crystal & method & remark & log10(k$_1$/s⁻¹), forward step, T = 200 °C & log10(k$_1$/s⁻¹), forward step, T = 300 °C & log10(k$_1$/s⁻¹), forward step, T = 400 °C & log10 k$_b$ (s⁻¹ per site, unit coverages) at 300 °C & log10 of the reactive sticking probability at 300 °C \\
\hline
elementary step *SiBr$_2$Cl$_2$ → *SiBrCl$_2$ + *Br on tetragonal-phase MoSi$_2$(110) with mixed Mo/Si termination & harmonic transition-state theory on optB88-vdW//rev-vdW-DF2 & the same calculation in rev-vdW-DF2 missed its lab check on barriers; the saddle has no imaginary mode on a rigid slab; the barrier may be too low, as DFT didn't follow the whole path & 9.5 & 10.0 & 10.4 & 5.4 & 0.0 \\